Calculated properties

CdInPS in No. 160 was studied in r2SCAN+rVV10, where its rms displacement at 298 K (Cd, c) equals 0.118 Å, its rms displacement at 298 K (Cd, perpendicular to c) equals 0.133 Å, its rms displacement at 298 K (In, c) equals 0.111 Å, its rms displacement at 298 K (In, perpendicular to c) equals 0.108 Å, its rms displacement at 298 K (P, c) equals 0.107 Å and its rms displacement at 298 K (P, perpendicular to c) equals 0.102 Å. BaFeO3 in No. 63 was studied in r2SCAN+U (remark: has imaginary modes; without LO-TO splitting), where its highest zone-center phonon frequency equals 661 cm⁻¹. Within HSE06 + SOC, electrons as charge carriers in baddeleyite-type hafnia is found to have a Seebeck coefficient at 300 K (doping 1e+18 per cm³) of -561 μV/K, a Seebeck coefficient at 300 K (doping 1e+19 per cm³) of -364 μV/K, a Seebeck coefficient at 300 K (doping 1e+20 per cm³) of -180 μV/K and a Seebeck coefficient at 300 K (doping 1e+21 per cm³) of -61 μV/K. Within r2SCAN, the O 1s core level of Ti4Cu2O in Fd-3m (reference: IrO2, in space group 136) is found to have a binding energy from the Fermi level of 531.97 eV, a binding energy shift of 1.97 eV, an initial state part of the shift of 1.39 eV and a screening part of the shift of 0.58 eV. Measurements on Sn (I41/amd) find a highest zone-centre phonon of 132.5 cm⁻¹ (β-Sn, Γ5 mode, neutron scattering). Within r2SCAN, beta-tin in No. 141 (remark: without LO-TO splitting) is found to have a highest zone-center phonon frequency of 123 cm⁻¹. Mg3HgS4 in P-43m was studied in r2SCAN, where its static dielectric constant equals 8. Electrons as charge carriers in calcium orthostannate (Ca2SnO4) in No. 55 was studied in PBEsol on HSE06 bands, where its highest phonon energy equals 81 meV. Within r2SCAN, BeSiAsP in Cc is found to have a rms displacement along one axis at 298 K (Be) of 0.087 Å, a rms displacement along one axis at 298 K (Si) of 0.073 Å, a rms displacement along one axis at 298 K (As) of 0.072 Å and a rms displacement along one axis at 298 K (P) of 0.073 Å. Electrons in C12H12CdN12 in P-1 was studied in r2SCAN + SOC, where its Seebeck coefficient at 300 K (doping 1e+18 per cm³) equals -672 μV/K, its Seebeck coefficient at 300 K (doping 1e+19 per cm³) equals -473 μV/K, its Seebeck coefficient at 300 K (doping 1e+20 per cm³) equals -276 μV/K and its Seebeck coefficient at 300 K (doping 1e+21 per cm³) equals -85 μV/K. La3Ni4Ge4 in No. 71 was studied in r2SCAN, where its rms displacement along one axis at 0 K (La) equals 0.037 Å, its rms displacement along one axis at 0 K (Ni) equals 0.050 Å and its rms displacement along one axis at 0 K (Ge) equals 0.042 Å. Within r2SCAN+rVV10, PdSnSe3 in No. 12 (at a temperature of 600 K) is found to have a frequency below which heat is carried (50%) of 50 cm-1 and a frequency below which heat is carried (90%) of 100 cm-1. Within r2SCAN, Zr2Ti2C3 in No. 12 is found to have a mean on site force constant (Zr) of 252 N/m, a mean on site force constant (Ti) of 249 N/m and a mean on site force constant (C) of 216 N/m. Within r2SCAN+rVV10 and r2SCAN, Ga4SnSe7 in Pc (remark: signs depend on the cell's orientation) is found to have a piezoelectric strain coefficient (d11) of 0.3 pC/N, a piezoelectric strain coefficient (d12) of -0.1 pC/N, a piezoelectric strain coefficient (d13) of 0.9 pC/N, a piezoelectric strain coefficient (d15) of -1.1 pC/N, a piezoelectric strain coefficient (d24) of -0.5 pC/N and a piezoelectric strain coefficient (d26) of 5.3 pC/N. Within r2SCAN + SOC, electrons as charge carriers in wurtzite-stannite Cu2HgGeS4 (remark: The undoped crystal's own electrons and holes change the coefficient by 10 μV/K or more up to 10¹⁸ per cm³ at 600 K and up to 10¹⁹ at 900 K, and the second set's often at heavier doping and lower temperature too. Those values hang on the gap, and on giving electrons and holes the same relaxation time. r2SCAN usually makes a gap too narrow. HSE06 gives these bands a gap of 1.18 eV) is found to have a Seebeck coefficient at 600 K (doping 1e+18 per cm³) of -260 μV/K, a Seebeck coefficient at 600 K (doping 1e+19 per cm³) of -141 μV/K and a Seebeck coefficient at 600 K (doping 1e+20 per cm³) of -53 μV/K. Rb3Se2S in No. 189 was studied in r2SCAN+rVV10, where its highest phonon frequency equals 476 cm-1, its mean phonon frequency equals 104 cm-1, its Debye temperature of the mean phonon frequency equals 199 K, its widest phonon gap equals 210 cm-1, its zero point energy equals 19.3 meV/atom and its isochoric specific heat at 298 K equals 0.325 J/(g K). zirconyl sulfate (ZrO(SO4)) in No. 62 was studied in r2SCAN, where its calculated least direct gap equals 4.31 eV.